DFT results

orthorhombic UWB₄ (Cmmm), neutral vacant tungsten site, 24-atom host supercell, chemical potentials taken from the elemental phases / r2SCAN (remark: doubtful: it includes the strain energy of another functional's geometry) / E_f 2.2 eV
Hf2Ta2NbC5 (I4/mmm), neutral Ta vacancy, 50-atom cell, from the pure elements / PBEsol / E_f 5.2 eV
trigonal Ta₃Nb₂CrC₆ (P3m1), neutral chromium antisite on the tantalum site (site 2 of 3), 48-atom host supercell, chemical potentials taken from the elemental phases / r2SCAN / E_f 1.8 eV
rhombohedral Ti₂Si₂MoC₅ (R3m), neutral titanium antisite on the silicon site (site 2 of 2), 40-atom host supercell, chemical potentials taken from the elemental phases / WC (remark: doubtful: it includes the strain energy of another functional's geometry) / E_f 0.1 eV
K4AuCuAs2 (C2/m), neutral Cu vacancy, 32-atom cell, from the pure elements / r2SCAN / E_f 1.0 eV
In2Al3P5 (I-4m2), neutral P vacancy (next to 2 Al and 2 In), 30-atom cell, from the pure elements / HSE06 (remark: doubtful: it includes the strain energy of another functional's geometry) / E_f 3.8 eV
monoclinic LaIrCu (C2/m), neutral vacant iridium site, 36-atom host supercell, chemical potentials taken from the elemental phases / r2SCAN / E_f 2.1 eV
triclinic Mg₂Pb₂Se₃Te (P1), neutral vacant lead site (next to 4 Se and 2 Te), 32-atom host supercell, chemical potentials taken from the elemental phases / HSE06 (remark: doubtful: it includes the strain energy of another functional's geometry) / E_f 2.4 eV